| compound | space group | theory | result |
|---|---|---|---|
| In2GaAlO6 | R3 | r²SCAN | conduction-band effective mass 0.24 m_0 |
| MnCo | P-6m2 | LDA | V/N 9.8 Å3/atom |